DFT results

With DFT (PBE), we obtain for orthorhombic barium hafnium titanium oxide (Ba<sub>3</sub>HfTi<sub>2</sub>O<sub>9</sub>) (space group Cmmm) (under uniaxial strain of -2% in the [100] direction) a unit cell dimension a of 5.659 Å, a b lattice parameter of 17.39 Å, a unit-cell edge length c of 4.131 Å, a crystal density of 6.784 g/cc, an average distance from each atom to its closest neighbor of 2.170 Å and a shortest Hf nearest-neighbour distance of 2.065 Å.
With r2SCAN meta-GGA, we obtain for orthorhombic In<sub>4</sub>NAs<sub>2</sub>Sb (space group Pmm2) a unit cell dimension a of 4.204 Å, a b lattice parameter of 4.226 Å, a unit-cell edge length c of 11.76 Å, a crystal density of 5.922 g/cc and an average distance from each atom to its closest neighbor of 2.523 Å.
With DFT (PBE), we obtain for trigonal Ge<sub>2</sub>SiC (space group P3m1) ((0001) biaxial strain, ε = +3%) a unit cell dimension a of 3.696 Å, a unit-cell edge length c of 6.020 Å, a crystal density of 4.323 g/cc, an average distance from each atom to its closest neighbor of 2.153 Å, a shortest Si nearest-neighbour distance of 2.338 Å and a maximum distance from Si to its first-shell neighbors of 2.434 Å.
With DFT (PBE), we obtain for monoclinic TiRuV<sub>4</sub>W<sub>2</sub>O<sub>20</sub> (space group Pm) (under uniaxial strain of -1.2% in the [001] direction) a unit cell dimension a of 6.870 Å, a b lattice parameter of 5.517 Å, a unit-cell edge length c of 11.68 Å, a crystal density of 3.905 g/cc, an average distance from each atom to its closest neighbor of 1.754 Å and a shortest O nearest-neighbour distance of 1.677 Å.